DFT results

crystal	symmetry	method	result
Y2Ti2GeSi	P4mm	r2SCAN	11 component of the elastic stiffness tensor in Voigt notation 151 GPa; 12 component of the elastic stiffness tensor in Voigt notation 81.8 GPa; 13 component of the elastic stiffness tensor in Voigt notation 46.7 GPa; 33 component of the elastic stiffness tensor in Voigt notation 179 GPa; 44 component of the elastic stiffness tensor in Voigt notation 64.5 GPa; 66 component of the elastic stiffness tensor in Voigt notation 95.2 GPa
Zr2NiAsP	P6_3/mmc, No. 194	r2SCAN	11 component of the elastic stiffness tensor in Voigt notation 287 GPa; 12 component of the elastic stiffness tensor in Voigt notation 111 GPa; 13 component of the elastic stiffness tensor in Voigt notation 112 GPa; 33 component of the elastic stiffness tensor in Voigt notation 203 GPa; 44 component of the elastic stiffness tensor in Voigt notation 104 GPa
C12H18N4O6U	P-1, No. 2	r²SCAN+rVV10	11 component of the elastic stiffness tensor in Voigt notation 28.4 GPa; 12 component of the elastic stiffness tensor in Voigt notation 7.4 GPa; 13 component of the elastic stiffness tensor in Voigt notation 15.1 GPa; 22 component of the elastic stiffness tensor in Voigt notation 23.5 GPa; 23 component of the elastic stiffness tensor in Voigt notation 7.8 GPa; 33 component of the elastic stiffness tensor in Voigt notation 31.8 GPa
Ba5V5O14	C2/m, No. 12	r²SCAN+U	44 component of the elastic stiffness tensor in Voigt notation 36.9 GPa; 55 component of the elastic stiffness tensor in Voigt notation 38.8 GPa; 66 component of the elastic stiffness tensor in Voigt notation 32.3 GPa; 15 component of the elastic stiffness tensor in Voigt notation 4.7 GPa; 25 component of the elastic stiffness tensor in Voigt notation -6.5 GPa; 35 component of the elastic stiffness tensor in Voigt notation -0.1 GPa
Ga4SnSb2Te	I-42m	r²SCAN+rVV10	11 component of the elastic stiffness tensor in Voigt notation 79.0 GPa; 12 component of the elastic stiffness tensor in Voigt notation 38.0 GPa; 13 component of the elastic stiffness tensor in Voigt notation 36.3 GPa; 33 component of the elastic stiffness tensor in Voigt notation 79.4 GPa; 44 component of the elastic stiffness tensor in Voigt notation 38.5 GPa; 66 component of the elastic stiffness tensor in Voigt notation 40.0 GPa
alpha-LaS2	P2_1/c, No. 14	r2SCAN	44 component of the elastic stiffness tensor in Voigt notation 45.9 GPa; 55 component of the elastic stiffness tensor in Voigt notation 34.7 GPa; 66 component of the elastic stiffness tensor in Voigt notation 34.8 GPa; 15 component of the elastic stiffness tensor in Voigt notation 2.0 GPa; 25 component of the elastic stiffness tensor in Voigt notation 4.9 GPa; 35 component of the elastic stiffness tensor in Voigt notation 8.0 GPa
Ba2Ga7Si	P-4m2, No. 115	r2SCAN	11 component of the elastic stiffness tensor in Voigt notation 85.3 GPa; 12 component of the elastic stiffness tensor in Voigt notation 44.6 GPa; 13 component of the elastic stiffness tensor in Voigt notation 35.3 GPa; 33 component of the elastic stiffness tensor in Voigt notation 99.8 GPa; 44 component of the elastic stiffness tensor in Voigt notation 51.2 GPa; 66 component of the elastic stiffness tensor in Voigt notation 38.4 GPa
V4MoCr3	Pmmm, No. 47	r2SCAN	44 component of the elastic stiffness tensor in Voigt notation 106 GPa; 55 component of the elastic stiffness tensor in Voigt notation 46.6 GPa; 66 component of the elastic stiffness tensor in Voigt notation 57.2 GPa
CuNi2AsO6	R3, No. 146	r²SCAN+U	15 component of the elastic stiffness tensor in Voigt notation 0.5 GPa
V4AlGeC2	P-6m2, No. 187	r2SCAN	11 component of the elastic stiffness tensor in Voigt notation 339 GPa; 12 component of the elastic stiffness tensor in Voigt notation 94.4 GPa; 13 component of the elastic stiffness tensor in Voigt notation 135 GPa; 33 component of the elastic stiffness tensor in Voigt notation 329 GPa; 44 component of the elastic stiffness tensor in Voigt notation 162 GPa
SrIr2	Fd-3m, No. 227	r2SCAN	11 component of the elastic stiffness tensor in Voigt notation 232 GPa; 12 component of the elastic stiffness tensor in Voigt notation 124 GPa; 44 component of the elastic stiffness tensor in Voigt notation 65.4 GPa
OsGa2	Fddd, No. 70	r2SCAN	44 component of the elastic stiffness tensor in Voigt notation 75.0 GPa; 55 component of the elastic stiffness tensor in Voigt notation 132 GPa; 66 component of the elastic stiffness tensor in Voigt notation 115 GPa
Ca2Sc2Ge2O	I4/mmm	r2SCAN	11 component of the elastic stiffness tensor in Voigt notation 165 GPa; 12 component of the elastic stiffness tensor in Voigt notation 52.2 GPa; 13 component of the elastic stiffness tensor in Voigt notation 30.7 GPa; 33 component of the elastic stiffness tensor in Voigt notation 120 GPa; 44 component of the elastic stiffness tensor in Voigt notation 45.3 GPa; 66 component of the elastic stiffness tensor in Voigt notation 78.9 GPa
Ag2Hg7P8I6	C2/m, No. 12	r²SCAN+rVV10	44 component of the elastic stiffness tensor in Voigt notation 28.3 GPa; 55 component of the elastic stiffness tensor in Voigt notation 25.4 GPa; 66 component of the elastic stiffness tensor in Voigt notation 12.1 GPa; 15 component of the elastic stiffness tensor in Voigt notation 4.9 GPa; 25 component of the elastic stiffness tensor in Voigt notation 1.5 GPa; 35 component of the elastic stiffness tensor in Voigt notation 8.0 GPa
Zr2BiAs	P63/mmc	r2SCAN	11 component of the elastic stiffness tensor in Voigt notation 158 GPa; 12 component of the elastic stiffness tensor in Voigt notation 71.0 GPa; 13 component of the elastic stiffness tensor in Voigt notation 82.7 GPa; 33 component of the elastic stiffness tensor in Voigt notation 172 GPa; 44 component of the elastic stiffness tensor in Voigt notation 97.4 GPa
C10H14B2CdCl4N2O4	P-1, No. 2	r²SCAN+rVV10	44 component of the elastic stiffness tensor in Voigt notation 21.5 GPa; 55 component of the elastic stiffness tensor in Voigt notation 7.9 GPa; 66 component of the elastic stiffness tensor in Voigt notation 8.7 GPa; 14 component of the elastic stiffness tensor in Voigt notation -2.5 GPa; 15 component of the elastic stiffness tensor in Voigt notation -0.7 GPa; 16 component of the elastic stiffness tensor in Voigt notation 3.2 GPa
K3NaV2O7	C2/m	r2SCAN	11 component of the elastic stiffness tensor in Voigt notation 81.8 GPa; 12 component of the elastic stiffness tensor in Voigt notation 22.7 GPa; 13 component of the elastic stiffness tensor in Voigt notation 31.2 GPa; 22 component of the elastic stiffness tensor in Voigt notation 85.0 GPa; 23 component of the elastic stiffness tensor in Voigt notation 16.6 GPa; 33 component of the elastic stiffness tensor in Voigt notation 60.3 GPa
Co2Pt3Cu	P4/mmm, No. 123	r2SCAN	11 component of the elastic stiffness tensor in Voigt notation 427 GPa; 12 component of the elastic stiffness tensor in Voigt notation 101 GPa; 13 component of the elastic stiffness tensor in Voigt notation 174 GPa; 33 component of the elastic stiffness tensor in Voigt notation 294 GPa; 44 component of the elastic stiffness tensor in Voigt notation 111 GPa; 66 component of the elastic stiffness tensor in Voigt notation 53.1 GPa
MgBr2·9H2O	C2/c, No. 15	r²SCAN+rVV10	44 component of the elastic stiffness tensor in Voigt notation 9.4 GPa; 55 component of the elastic stiffness tensor in Voigt notation 5.2 GPa; 66 component of the elastic stiffness tensor in Voigt notation 8.6 GPa; 15 component of the elastic stiffness tensor in Voigt notation 2.0 GPa; 25 component of the elastic stiffness tensor in Voigt notation -1.9 GPa; 35 component of the elastic stiffness tensor in Voigt notation 2.0 GPa
LuTl3	Pm-3m	r2SCAN	11 component of the elastic stiffness tensor in Voigt notation 64.9 GPa; 12 component of the elastic stiffness tensor in Voigt notation 49.2 GPa; 44 component of the elastic stiffness tensor in Voigt notation 18.0 GPa
Hf3ZrO8	I-42m	r2SCAN	11 component of the elastic stiffness tensor in Voigt notation 493 GPa; 12 component of the elastic stiffness tensor in Voigt notation 135 GPa; 13 component of the elastic stiffness tensor in Voigt notation 67.6 GPa; 33 component of the elastic stiffness tensor in Voigt notation 309 GPa; 44 component of the elastic stiffness tensor in Voigt notation 17.9 GPa; 66 component of the elastic stiffness tensor in Voigt notation 71.5 GPa
Sc3Ru4Al	Pmmm, No. 47	r2SCAN	11 component of the elastic stiffness tensor in Voigt notation 262 GPa; 12 component of the elastic stiffness tensor in Voigt notation 112 GPa; 13 component of the elastic stiffness tensor in Voigt notation 111 GPa; 22 component of the elastic stiffness tensor in Voigt notation 251 GPa; 23 component of the elastic stiffness tensor in Voigt notation 133 GPa; 33 component of the elastic stiffness tensor in Voigt notation 248 GPa
Y3MgRuIr2Zn2	Amm2, No. 38	r2SCAN	11 component of the elastic stiffness tensor in Voigt notation 144 GPa; 12 component of the elastic stiffness tensor in Voigt notation 98.6 GPa; 13 component of the elastic stiffness tensor in Voigt notation 92.2 GPa; 22 component of the elastic stiffness tensor in Voigt notation 157 GPa; 23 component of the elastic stiffness tensor in Voigt notation 72.1 GPa; 33 component of the elastic stiffness tensor in Voigt notation 158 GPa
ScPdAu4	C2/m, No. 12	r2SCAN	46 component of the elastic stiffness tensor in Voigt notation -15.4 GPa